First-principles data

r2SCAN+SOC predicts that the (100) face of Mg1 Pb2 S1 Se2 in Imm2 (d_slab = 10.2 Å) has an E_vac − E_CBM of 4.07 eV. PBEsol+D3(BJ) predicts that the (100) face of Hg5 Se2 Te3 in I-4m2 (d_slab = 9.0 Å) has an E_vac − E_CBM of 4.19 eV. optPBE-vdW gives the (10-10) face of Ag1 Cu1 F6 in R-3 (d_slab = 4.5 Å) an E_vac − E_CBM of 8.48 eV. r2SCAN predicts that the (001) face of As2 Cd1 in P41212 (d_slab = 20.6 Å) has an E_vac − E_CBM of 3.45 eV. LDA gives a two-dimensional (2D) nanosheet of Bi2 F12 Zn1 an E_vac − E_CBM of 7.96 eV. GAM predicts that the (010) face of Al4 As4 Ga1 P1 in Cm (d_slab = 6.0 Å) has an E_vac − E_CBM of 4.60 eV. r2SCAN predicts that the (001) face of O3 Sr2 Zn1 in C2/c (d_slab = 5.9 Å) has an E_vac − E_CBM of 2.16 eV. TASK predicts that the (100) face of Cd1 Hg1 S2 in Pna21 (d_slab = 10.8 Å) has an E_vac − E_CBM of 3.99 eV. r2SCAN gives the (010) face of Al1 Ga3 In1 P5 in Cm (d_slab = 3.9 Å) an E_vac − E_CBM of 3.64 eV. r2SCAN gives the (11-20) face of Cd2 P2 Ra1 in P-3m1 (d_slab = 4.4 Å) an E_vac − E_CBM of 2.63 eV. r2SCAN predicts that the (100) face of Au2 Se4 Si1 Sr1 in I222 (d_slab = 13.1 Å) has an E_vac − E_CBM of 3.60 eV. r2SCAN gives the (010) face of Cd1 Mg2 Te3 in Cc (d_slab = 6.8 Å) an E_vac − E_CBM of 3.35 eV.